| Formula | Case | Theory | Remark | ΔE‡ relative to the separated reactants [eV] | ETS − EIS, with the adsorbed state as initial state (IS) [eV] | Reaction energy before product desorption, relative to the separated reactants [eV] | Reaction energy including product desorption, relative to the separated reactants [eV] |
|---|---|---|---|---|---|---|---|
| amorphous SiO2 with 4.1 OH/nm² | reaction O-H* + MoO2Cl2 → O-MoO2Cl* + HCl at a full inhibitor layer of methanesulfonic acid (bound by MeSO3H + OH* → CH3SO3* + H2O; 3.4 per nm²), less one molecule per cell,, surface cell area 1.45 nm² | optB88-vdW//r2SCAN+rVV10 | not checked against measurements; one patch of a glass that a learned potential made; the slab has a lower form | 0.22 | 1.05 | 0.19 | -0.11 |